{"formula": "4H-SiC", "case": "B_C-S_C pair, 4H polytype, charge 0, spin 1/2, on the hexagonal site of C and the quasi-cubic site of C, about C1 symmetry, nucleus: C with 4 Si at 1.84 to 1.90 Å, 1.84 Å from the atom with the most spin", "xc": "HSE06", "remark": "probably depends on the cell's size", "atomic spin population (Voronoi partitioning) [electrons]": 0.025, "Ns↑ − Ns↓ in the atom's PAW sphere [electrons]": 0.004, "atomic p spin population ρp (PAW sphere) [electrons]": 0.004}
{"formula": "Si", "case": "Pt_Si-Se_Si pair, charge +1, spin 1/2, about C1 symmetry, nucleus: Si with 4 Si at 2.35 to 2.38 Å, 3.85 Å from the atom with the most spin", "xc": "DD-PBE0 on HSE06 geometries", "remark": "sensitive to the k-mesh", "atomic spin population (Voronoi partitioning) [electrons]": 0.037}
{"formula": "HfO2", "sg": "Pca21", "case": "Sr on Hf's site next to Ta on Hf's site, charge 0, spin 1/2, about C1 symmetry, nucleus: Hf with 7 O at 2.03 to 2.27 Å, 4.0 Å from the atom with the most spin", "xc": "r2SCAN on HSE06 geometries", "remark": "this charge is never the stable one; the electron may be partly the host's own", "atomic spin population (Voronoi partitioning) [electrons]": 0.008}